## amorphous Al₂O₃ with 7.2 OH groups/nm², O atom (bonded to C and Al, and to Al of the surface) of intact adsorbed AlMe2(OiPr), 0.90 nm⁻² coverage
HSE06 ΔSCF on r2SCAN+rVV10 geometries results
remark: its lab check passed, but had no case like this; one small patch, and a learned potential made the glass; the surface is metastable, as it has a lower form; a bond of the surface opens
O 1s BE (vs. E_vac of the adsorbate-free surface, one-point calibration to experiment): 537.10 eV
O 1s CLS relative to the substrate component: 1.11 eV

## Ga-doped wurtzite Al₀.₇₅Sc₀.₂₅N with Ga on 25% of cation sites, zero external stress, single Al₂₄Sc₁₂Ga₁₂N₄₈ SQS cell, lowest-lying free (unconstrained) switching path found, 48-f.u. cell
r2SCAN results
remark: not checked against measurements
polarization reversal barrier: 80.6 meV per formula unit

## carbon-doped oxide (SiCOH) with one CH3 for every three Si (amorphous Si₃₀C₁₀O₅₅H₃₀ model), reaction Si-O + H2 → Si-H + H-O of one molecule with one Si-O bond, one typical bond, r = 1.6 Å, θ(Si–O–Si) = 164°, nearest neighbors of attacked Si: 4 O, of leaving O: 2 Si
transition-state theory on r2SCAN+rVV10 results
remark: not checked against measurements; the glass is a bond-switching model; no tunnelling or back reaction
common logarithm of the preexponential factor A in s⁻¹ (T = 25 °C, zero-point contribution included): 10.8
log10 of the rate constant in s⁻¹ from the pre-reaction complex at 400 °C: -9.6
log₁₀ k_eff (effective rate per bond in s⁻¹, equilibrium with 1 bar gas, 400 °C): -14.2
common logarithm of the preexponential factor A in s⁻¹ (T = 400 °C, zero-point contribution included): 10.9
log10 of the rate constant in s⁻¹ from the pre-reaction complex at 900 °C: -1.0
log₁₀ k_eff (effective rate per bond in s⁻¹, equilibrium with 1 bar gas, 900 °C): -5.4

## low-density a-InGaZnO₄ (ρ = 5.53 g/cm³), Zn atom (bonded to 6 O at 1.87 to 2.37 Å), sample 5, generated by quenching, no defect introduced
LAK on r2SCAN geometries results
remark: such values missed their lab check; a learned potential made the glass
zinc-67 quadrupolar coupling C_Q: -38.1 MHz

## vanadium(III) chloride in R-3
RPBE//rev-vdW-DF2 results
remark: not checked against measurements; has imaginary modes; open d shells are described poorly without a U
formation enthalpy: -1.18 eV atom⁻¹
measured: formation enthalpy = -137 kcal/mol (298 K)

## amorphous In-Ga-Zn oxide (In:Ga:Zn = 5:1:6), Ga atom (neighbours O at 1.83, 1.86 and 1.89 Å; H at 1.61 Å; nearest metal In at 3.02 Å; 1.61 Å from the defect) at an O vacancy holding two H (charge 0; as two H on metals; the missing O was bonded to 1 In, 1 Ga and 1 Zn; nearest metals Zn at 1.9 Å, Ga at 1.9 Å, In at 2.3 Å, Zn at 3.4 Å and Zn at 3.5 Å)
LAK on r2SCAN geometries results
remark: such values missed their lab check; a learned potential made the glass
C_Q (e²qQ/h) of ⁷¹Ga: -14.9 MHz
electric field gradient asymmetry parameter: 0.63

## N outdiffusion at θ-CuAl₂(001) (Al termination), surface coverage of 5.5 N atoms per nm², 4 per supercell, most weakly adsorbed atom going from its most favorable site no deeper than 2.15 Å to its most favorable surface site, the rest left on the surface
RPBE + harmonic transition-state theory on rescaled rev-vdW-DF2 geometries and vibrations results
remark: not checked against measurements; a whole plane shifted sideways, so it may depend on the slab's size; the saddle leads to a state with a displaced host atom
decimal logarithm of the rate constant k in reciprocal seconds at 200 °C: 3.7
decimal logarithm of the rate constant k in reciprocal seconds at 300 °C: 5.4
decimal logarithm of the rate constant k in reciprocal seconds at 400 °C: 6.5

## the reaction CCHCHCC* → CHCHCC* + C* on Al/Rh-terminated RhAl(110)
r2SCAN+rVV10//rev-vdW-DF2 results
remark: not checked against measurements
ΔrE for separately adsorbed species: 1.15 eV